First-principles data

Q: What does PET-OMat-S (machine-learned potential) give for a neutral Ge vacancy (next to 1 C) in Ge3SiC (C2/m) (30-atom cell, from the pure elements)?
A: The E_f is 1.16 eV.

Task: estimate the DFT-PBEsol result for a Cu4La3P4O2(101) slab (#139) (t_film = 7.9 Å).
Answer: work function Φ 4.26 eV

Task: estimate the DFT (r2SCAN) result for MnReAu2Ga4 (C2/m) (remark: doubtful: it includes the strain energy of another functional's geometry).
Answer: formation energy referenced to the Pmma phases of MnAuGa2 and ReAuGa2 -56.99 meV/atom

Task: estimate the hybrid DFT (HSE06) result for Te substituting for S (site 2 of 2) in Cd2SSe (Pmm2) (1 in 6).
Answer: theoretical widest band gap in the vicinity of the Fermi level 1.633 eV and theoretical HOMO-LUMO gap 1.633 eV

Q: What does DFT (r2SCAN) give for P substituting for As (site 7 of 8) in InAl3B4As8 (Cm) (1 in 24)?
A: The unit cell dimension a is 6.450 Å, the lattice parameter b is 3.724 Å, the c-axis length is 25.08 Å, the mean dopant–nearest-neighbour distance is 1.978 Å and the relative change in volume per atom is -0.556 %.

Task: estimate the SCAN+rVV10 result for a NiTi2As(001) slab (#11) (t_film = 13.1 Å) (remark: doubtful: it includes the strain energy of another functional's geometry).
Answer: E_surf 2.20 J/m^2

Task: estimate the HSEsol result for a sheet of InCl3.
Answer: theoretical band gap 5.47 eV

Q: What does DFT-PBEsol give for an IrTiO4(010) slab (#31) (t_film = 9.1 Å) (remark: doubtful: the average over energy may be far from the value at the Fermi level itself, and can even change the other way)?
A: The density of states within about 0.2 eV of the Fermi energy is 0.408 states/eV per atom.

Q: What does hybrid DFT (HSE06) give for Zn3Cd2S4Se (P1)?
A: The density is 4.610 g/cm³, the mean NN distance is 2.402 Å, the unit cell dimension a is 5.670 Å, the lattice parameter b is 6.904 Å, the c-axis length is 6.931 Å and the avg. distance from Cd to its 4 NNs is 2.555 Å.

Task: estimate the DFT-PBEsol result for Sn3P4 (#166).
Answer: density of states within about 0.2 eV of the Fermi energy 0.260 states/eV per atom

Q: What does hybrid DFT (HSE06) give for a (110) thin film of Zn2Ag8Sc (approximately 8 Å thick, indexed in the ordered unit cell, with Au on the outermost Ag sites)?
A: The density of states within about 0.2 eV of the Fermi energy is 0.332 states/eV per atom.

Task: estimate the DFT (r2SCAN) result for an In_Si center (site 1 of 5) in NiCo2VSi5 (#156) (1 in every 20 substituted).
Answer: unit cell dimension a 3.790 Å, c-axis length 9.490 Å, mean distance between the dopant and its 10 nearest neighbours 2.647 Å and relative change in volume per atom 2.232 %